Pb$_{3}$CdS$_{2}$Te$_{2}$ (Pm), Ga$_\text{Cd}$ defect, 1 in 4 | HSE (remark: doubtful) | computed max. energy gap near E$_{F}$: 0.356 eV
Ga$_{3}$Al$_{5}$P$_{5}$As$_{3}$ (Cm), Si$_\text{Al}$ defect (site 2 of 5), 5% Si | MS-B86bl | computed max. energy gap near E$_{F}$: 1.617 eV | computed HOMO-LUMO gap: 0.000 eV
Zn2SSe (Pm), neutral Se-on-S antisite (site 3 of 4), 32-atom cell | r2SCAN+D4 | computed max. energy gap near E$_{F}$: 2.036 eV | computed HOMO-LUMO gap: 2.036 eV
MgPd$_{3}$O$_{6}$ (Cmmm), neutral V$_\text{Mg}$ defect, 40-atom cell | HSE (remark: doubtful: the moment doesn't fit the electron count, so bands are partly filled on this k-mesh) | computed max. energy gap near E$_{F}$: 0.872 eV | computed HOMO-LUMO gap: 0.000 eV | net spin magnetization integrated over the cell: 1 μB | maximum site-projected spin moment: 0.378 μB